Formula & Space group & Theory & Volume per atom [A^3/atom] \\
\hline
ZrV4Hf & F-43m & hybrid DFT (HSE06) & 16 \\